## orthorhombic ordered ZrSe$_{0.5}$S$_{0.5}$ [Ama2]
TM results
remark: doubtful: it includes the strain energy of another functional's geometry
E$_{f}$: -1.47 eV atom⁻¹

## hexagonal NaNbO$_{2}$ [P-6m2]
DFT-LDA results
remark: doubtful: it includes the strain energy of another functional's geometry
E$_{f}$: -2.53 eV atom⁻¹

## hexagonal Mg$_{3}$Y$_{3}$RhAgAu [P-6]
PET-MAD-S 1.6 (machine-learned potential) results
E$_{f}$: -0.58 eV atom⁻¹

## monoclinic Sr$_{2}$Cu$_{2}$ZrSe$_{5}$ [C2/m]
SCAN+rVV10 results
remark: doubtful: it includes the strain energy of another functional's geometry
E$_{f}$: -1.44 eV atom⁻¹

## cubic Ni$_{4}$CuSe$_{8}$ [F-43m]
HSE06 hybrid DFT results
remark: doubtful: the cells may be in different spin or electronic states, so their differences needn't come from the stated change
E$_{f}$: -0.31 eV atom⁻¹

## trigonal Nb$_{3}$Ru$_{2}$Mo$_{4}$ [P-3m1]
HSE06 hybrid DFT results
E$_{f}$: 0.02 eV atom⁻¹

## tetragonal VZn$_{5}$Ag$_{2}$ [I4/mmm]
HSE06 hybrid DFT results
remark: doubtful: it includes the strain energy of another functional's geometry
E$_{f}$: -0.05 eV atom⁻¹

## trigonal Co$_{2}$Cu$_{7}$ [P-31m]
BLYP results
remark: doubtful: it includes the strain energy of another functional's geometry
E$_{f}$: 0.13 eV atom⁻¹

## orthorhombic SrCaPd$_{2}$Al$_{6}$ [Amm2]
r2SCAN meta-GGA results
E$_{f}$: -0.57 eV atom⁻¹

## orthorhombic InAl$_{2}$BP$_{4}$ [Imm2]
MACE-MPA-0 (machine-learned potential) results
E$_{f}$: 0.00 eV atom⁻¹

## hexagonal ordered W$_{0.5}$Mo$_{0.5}$N [P-6m2]
PET-OMat-S (machine-learned potential) results
E$_{f}$: -0.31 eV atom⁻¹

## trigonal VW$_{3}$Se$_{5}$Te$_{3}$ [P3m1]
TM results
remark: doubtful: it includes the strain energy of another functional's geometry
E$_{f}$: -0.26 eV atom⁻¹

## monoclinic TaMo$_{2}$W$_{3}$Al$_{2}$ [C2]
PET-OMAD-S (machine-learned potential) results
E$_{f}$: -0.13 eV atom⁻¹

## tetragonal LaAlTa$_{2}$O$_{8}$ [I-4]
DFT (PBEsol) results
E$_{f}$: -3.01 eV atom⁻¹

## cubic ReCo$_{2}$Si [Fm-3m]
r2SCAN meta-GGA results
remark: doubtful
E$_{f}$: 0.03 eV atom⁻¹

## triclinic BaSc$_{2}$Te$_{4}$O$_{12}$ [P-1]
MACE-MPA-0 (machine-learned potential) results
E$_{f}$: -2.12 eV atom⁻¹